First-principles data

Task: estimate the DFT (PBE) result for Co3Ag (space group Pmmn) (remark: doubtful: it includes the strain energy of another functional's geometry).
Answer: ΔH_f 0.33 eV per atom

Q: What does r2SCAN+rVV10 give for orthorhombic HfO4W (space group Cmmm) (remark: doubtful: it includes the strain energy of another functional's geometry)?
A: The ΔH_f is -2.80 eV per atom.

Q: What does DFT (PBE) give for tetragonal LaPb2Sn (space group P4/mmm)?
A: The ΔH_f is -0.49 eV per atom.

Task: estimate the PBE+D3(BJ) result for GeSSe (space group P21/m).
Answer: ΔH_f -0.26 eV per atom

Task: estimate the BLYP result for V3IrO8 (space group P2/m) (remark: doubtful: it includes the strain energy of another functional's geometry).
Answer: ΔH_f -2.09 eV per atom

Q: What does PET-OMat-S (machine-learned potential) give for rhombohedral AlGaN2 (space group R-3m)?
A: The ΔH_f is -0.64 eV per atom.

Task: estimate the DFT (LDA) result for monoclinic Hf4Se10Ti (space group C2/m) (remark: doubtful: it includes the strain energy of another functional's geometry).
Answer: ΔH_f -1.32 eV per atom

Q: What does r2SCAN+rVV10 give for monoclinic PtSe4Sn (space group C2/m)?
A: The ΔH_f is -0.46 eV per atom.

Task: estimate the DFT (PBE) result for rhombohedral Ge3N8Si3 (space group R3) (remark: doubtful: it includes the strain energy of another functional's geometry).
Answer: ΔH_f -0.45 eV per atom

Q: What does PBE+D3(BJ) give for monoclinic Cd2Mg2S3Se (space group Cm) (remark: doubtful: it includes the strain energy of another functional's geometry)?
A: The ΔH_f is -1.02 eV per atom.

Task: estimate the SevenNet-0+D3(BJ) (machine-learned potential) result for hexagonal MoS2Se2W (space group P-6m2).
Answer: ΔH_f -0.84 eV per atom

Task: estimate the DFT (PBE) result for β-Ga2O3 (space group C2/m).
Answer: ΔH_f -1.82 eV per atom
As measured, it has a formation enthalpy of -1089.1 kJ/mol (β, monoclinic).